ZrSnCl6 (P-31c) was studied in r2SCAN+rVV10, where its nearest neighbours (Zr–Cl) equals 2.48 Å and its nearest neighbours (Sn–Cl) equals 2.80 Å.
Within DFT (r2SCAN), IrPtZn4Si2 (P-6m2) is found to have a nearest neighbours (Ir–Si) of 2.37 Å, a nearest neighbours (Pt–Si) of 2.37 Å, a nearest neighbours (Ir–Zn) of 2.62 Å and a nearest neighbours (Zn–Zn) of 2.68 Å.
TbCuSb2 (P4/nmm) was studied in DFT (r2SCAN), where its nearest neighbours (Cu–Sb) equals 2.65 Å, its nearest neighbours (Sb–Sb) equals 3.01 Å and its nearest neighbours (Tb–Sb) equals 3.16 Å.
SrPdZn (P63/mmc) was studied in DFT (r2SCAN), where its nearest neighbours (Pd–Zn) equals 2.53 Å and its nearest neighbours (Sr–Zn) equals 3.33 Å.
Within DFT (r2SCAN), URu4B4 (I4_1/acd) is found to have a nearest neighbours (B–B) of 1.78 Å, a nearest neighbours (Ru–B) of 2.13 Å and a nearest neighbours (U–Ru) of 2.90 Å.
WFePd14 (P4/mmm) was studied in DFT (r2SCAN), where its nearest neighbours (W–Pd) equals 2.69 Å, its nearest neighbours (Fe–Pd) equals 2.70 Å and its nearest neighbours (Pd–Pd) equals 2.70 Å.
Sr3Pd2As4 (C2/m) was studied in DFT (r2SCAN), where its nearest neighbours (Pd–As) equals 2.44 Å, its nearest neighbours (Sr–Pd) equals 3.24 Å and its nearest neighbours (Sr–As) equals 3.25 Å.
BaRu(BO3)2 (R-3) was studied in DFT (r2SCAN), where its nearest neighbours (B–O) equals 1.37 Å, its nearest neighbours (Ru–O) equals 1.99 Å and its nearest neighbours (Ba–O) equals 2.73 Å.
LiRh3Cd4 (I4/mmm) was studied in DFT (r2SCAN), where its nearest neighbours (Rh–Cd) equals 2.74 Å and its nearest neighbours (Li–Cd) equals 2.78 Å.
SrCu3Zr4O12 (Im-3) was studied in DFT (r2SCAN), where its nearest neighbours (Cu–O) equals 1.98 Å, its nearest neighbours (Zr–O) equals 2.10 Å and its nearest neighbours (Sr–O) equals 2.75 Å.
Within DFT (r2SCAN), Ni2Zn3Sn2 (P6_3/mmc) is found to have a nearest neighbours (Ni–Zn) of 2.40 Å, a nearest neighbours (Zn–Zn) of 2.45 Å and a nearest neighbours (Ni–Sn) of 2.63 Å.
Within r2SCAN+rVV10, TlUTe2Cl (P2_1/m) is found to have a nearest neighbours (U–Cl) of 2.55 Å, a nearest neighbours (U–Te) of 3.02 Å and a nearest neighbours (Tl–Te) of 3.34 Å.
BaPdAuIn2 (P4/nmm) was studied in DFT (r2SCAN), where its nearest neighbours (Pd–In) equals 2.69 Å, its nearest neighbours (Au–In) equals 2.79 Å and its nearest neighbours (Ba–Pd) equals 3.56 Å.
Within DFT (r2SCAN), Ba2CaAlSn2 (Ibam) is found to have a nearest neighbours (Al–Sn) of 2.95 Å, a nearest neighbours (Ca–Sn) of 3.15 Å and a nearest neighbours (Ba–Sn) of 3.48 Å.
Na2PaBr6 (P-31c) was studied in r2SCAN+rVV10, where its nearest neighbours (Pa–Br) equals 2.81 Å and its nearest neighbours (Na–Br) equals 2.94 Å.
Li4Dy3TmTe8 (R-3m) was studied in r2SCAN+rVV10, where its nearest neighbours (Li–Te) equals 3.02 Å, its nearest neighbours (Tm–Te) equals 3.04 Å and its nearest neighbours (Dy–Te) equals 3.06 Å.
Sr3La4O9 (R3) was studied in DFT (r2SCAN), where its nearest neighbours (La–O) equals 2.30 Å and its nearest neighbours (Sr–O) equals 2.44 Å.
Within r2SCAN+rVV10, B18H16S2 (P2_1/c) is found to have a nearest neighbours (B–H) of 1.18 Å, a nearest neighbours (B–B) of 1.68 Å and a nearest neighbours (B–S) of 1.92 Å.
La3Ir4Ge4 (Immm) was studied in DFT (r2SCAN), where its nearest neighbours (Ir–Ge) equals 2.48 Å, its nearest neighbours (La–Ir) equals 3.19 Å and its nearest neighbours (La–Ge) equals 3.20 Å.
Within DFT (r2SCAN), BaPd2Si (Pmmn) is found to have a nearest neighbours (Pd–Si) of 2.51 Å and a nearest neighbours (Ba–Pd) of 3.29 Å.
Ba7Ti2Nb4O21 (R-3m) was studied in DFT (r2SCAN), where its nearest neighbours (Nb–O) equals 1.84 Å, its nearest neighbours (Ti–O) equals 1.85 Å and its nearest neighbours (Ba–O) equals 2.69 Å.
La2RhPd3Sn4 (P-4m2) was studied in DFT (r2SCAN), where its nearest neighbours (Pd–Sn) equals 2.62 Å, its nearest neighbours (Rh–Sn) equals 2.65 Å and its nearest neighbours (La–Rh) equals 3.49 Å.
Ac2OS2 (P21/c) was studied in DFT (r2SCAN), where its nearest neighbours (Ac–O) equals 2.46 Å and its nearest neighbours (Ac–S) equals 3.02 Å.
Mg2MoIr5B2 (P4/mbm) was studied in DFT (r2SCAN), where its nearest neighbours (Ir–B) equals 2.15 Å, its nearest neighbours (Mo–Ir) equals 2.66 Å and its nearest neighbours (Mg–B) equals 2.73 Å.
Within DFT (r2SCAN), CaCrPa2O8 (Cmmm) is found to have a nearest neighbours (Cr–O) of 1.91 Å, a nearest neighbours (Pa–O) of 2.14 Å and a nearest neighbours (Ca–O) of 2.21 Å.
V2W2Al (C2/m) was studied in DFT (r2SCAN), where its nearest neighbours (V–W) equals 2.64 Å and its nearest neighbours (Al–Al) equals 2.66 Å.
Ni7Zn3 (C2/m) was studied in DFT (r2SCAN), where its nearest neighbours (Ni–Zn) equals 2.44 Å and its nearest neighbours (Ni–Ni) equals 2.46 Å.
K3AsO3S (R3c) was studied in DFT (r2SCAN), where its nearest neighbours (As–O) equals 1.69 Å, its nearest neighbours (As–S) equals 2.20 Å and its nearest neighbours (K–O) equals 2.68 Å.
LaYNi2 (Pmc21) was studied in DFT (r2SCAN), where its nearest neighbours (Ni–Ni) equals 2.62 Å, its nearest neighbours (Y–Ni) equals 2.82 Å and its nearest neighbours (La–Ni) equals 2.88 Å.
HfPd8Sb2 (Immm) was studied in DFT (r2SCAN), where its nearest neighbours (Pd–Sb) equals 2.68 Å and its nearest neighbours (Hf–Pd) equals 2.73 Å.
GaPSe4 (C2/c) was studied in r2SCAN+rVV10, where its nearest neighbours (P–Se) equals 2.22 Å and its nearest neighbours (Ga–Se) equals 2.41 Å.
Within DFT (r2SCAN), PaHTe (P-6m2) is found to have a nearest neighbours (Pa–H) of 2.32 Å and a nearest neighbours (Pa–Te) of 3.21 Å.